DFT results

Formula  System  Theory  Remark  q for E$_{VBM}$ ≤ E$_{F}$ ≤ E$_{CBM}$ in a-InGaZn$_{4}$O$_{7}$ [e]
O vacancy in the vicinity of the a-InGaZn$_{4}$O$_{7}$/a-HfO$_{2}$ interface  0.2 Å into the a-HfO$_{2}$ from interface 1  TASK  one site in one model; shallow levels aren't counted; the defect moves or rebonds away from this site; a lower structure may be missing  2